DFT results

At the PBEsol level, the (101) surface of Tb2O2Te (I4/mmm) (3.7 Å film) shows a mean nearest-neighbour (NN) spacing of 2.289 angstrom, a vertical distance between the film's topmost and bottommost nuclei of 2.052 angstrom and a smallest interatomic separation of 2.107 angstrom.
According to HSE06, the (101) α-copper(I) tetrabromoaluminate surface (15.0 Å film) has a mean nearest-neighbour (NN) spacing of 2.332 angstrom, a vertical distance between the film's topmost and bottommost nuclei of 13.98 angstrom and a smallest interatomic separation of 2.252 angstrom.
According to r2SCAN, the (001) MgNb2S4 surface (Pnnm, No. 58) (5.0 Å film) has a mean nearest-neighbour (NN) spacing of 2.395 angstrom, a vertical distance between the film's topmost and bottommost nuclei of 4.291 angstrom and a smallest interatomic separation of 2.338 angstrom.
At the r2SCAN level, the (10-10) TiPo surface (P63/mmc, No. 194) (6.4 Å film) shows a mean nearest-neighbour (NN) spacing of 2.892 angstrom, a vertical distance between the film's topmost and bottommost nuclei of 5.276 angstrom and a smallest interatomic separation of 2.888 angstrom.
According to HSE06, the (11-20) InAl3PAs3 surface (P3m1, No. 156) (10.1 Å film) has a mean nearest-neighbour (NN) spacing of 2.432 angstrom, a vertical distance between the film's topmost and bottommost nuclei of 9.050 angstrom and a smallest interatomic separation of 2.310 angstrom.
At the r2SCAN level, the (110) MgScZnIn surface (F-43m, No. 216) (21.6 Å film) shows a mean nearest-neighbour (NN) spacing of 2.930 angstrom, a vertical distance between the film's topmost and bottommost nuclei of 20.05 angstrom and a smallest interatomic separation of 2.838 angstrom.
At the r2SCAN+D3(BJ) level, a sheet of NiTeS (P3m1) (4 layers) shows a mean nearest-neighbour (NN) spacing of 2.387 angstrom, a thickness excluding van der Waals radii of 17.19 angstrom and an average interlayer spacing of 4.901 angstrom.
According to PBEsol, the (100) Ni8Cu3 surface (C2/m, No. 12) (3.8 Å film) has a mean nearest-neighbour (NN) spacing of 2.350 angstrom, a vertical distance between the film's topmost and bottommost nuclei of 3.095 angstrom and a smallest interatomic separation of 2.317 angstrom.
According to r2SCAN, the (001) surface of GaSb (P42/mnm) (8.7 Å film) has a mean nearest-neighbour (NN) spacing of 2.628 angstrom, a vertical distance between the film's topmost and bottommost nuclei of 6.994 angstrom and a smallest interatomic separation of 2.615 angstrom.
At the HSE06 level, the (001) Pb2SO4F2 surface (C2/c, No. 15) (16.4 Å film) shows a mean nearest-neighbour (NN) spacing of 1.888 angstrom, a vertical distance between the film's topmost and bottommost nuclei of 14.81 angstrom and a smallest interatomic separation of 1.466 angstrom.
According to r2SCAN, the (101) BaCaSb surface (P4/nmm, No. 129) (12.9 Å film) has a mean nearest-neighbour (NN) spacing of 3.273 angstrom, a vertical distance between the film's topmost and bottommost nuclei of 12.29 angstrom and a smallest interatomic separation of 3.024 angstrom.
At the HSE06 level, the (101) tetragonal strontium tungstate surface (9.8 Å film) shows a mean nearest-neighbour (NN) spacing of 1.891 angstrom, a vertical distance between the film's topmost and bottommost nuclei of 8.703 angstrom and a smallest interatomic separation of 1.753 angstrom.
According to r2SCAN, the (010) Y6RuRh5 surface (Cmmm, No. 65) (21.5 Å film) has a mean nearest-neighbour (NN) spacing of 2.906 angstrom, a vertical distance between the film's topmost and bottommost nuclei of 19.37 angstrom and a smallest interatomic separation of 2.774 angstrom.
According to r2SCAN, the (11-20) HfTiInN surface (P-3m1, No. 164) (7.9 Å film) has a mean nearest-neighbour (NN) spacing of 2.297 angstrom, a vertical distance between the film's topmost and bottommost nuclei of 6.418 angstrom and a smallest interatomic separation of 1.969 angstrom.
At the PBEsol level, the (101) PdFeOTe surface (P4/nmm, No. 129) (10.5 Å film) (remark: doubtful: the cells may differ in a second way, such as a distortion that only some of them made, so their differences needn't come from the stated change) shows a mean nearest-neighbour (NN) spacing of 2.278 angstrom.
According to r2SCAN, the (110) ScHfIr2 surface (P4/mmm, No. 123) (8.8 Å film) has a mean nearest-neighbour (NN) spacing of 2.732 angstrom, a vertical distance between the film's topmost and bottommost nuclei of 6.976 angstrom and a smallest interatomic separation of 2.631 angstrom.